{"compound": "Au1 Hg2 Pt1", "space_group": "I4/mmm", "method": "r²SCAN", "density ρ [g cm⁻³]": 17.86, "energy relative to competing phases [meV atom⁻¹]": 163, "cohesive energy [eV/atom]": 2.44, "DOS at the Fermi level [per eV per atom]": 0.30}